DFT results

* hafnium zirconate [No. 115], native Hf interstitial, at the defect's most favorable μ limit: r²SCAN with HSE06 band edges (remark: further charges may be stable) formation energy with Fermi level at valence band top (charge +3) -8.37 eV, formation energy with Fermi level at valence band top (charge +1) -0.62 eV, formation energy with Fermi level at valence band top (charge 0) 3.81 eV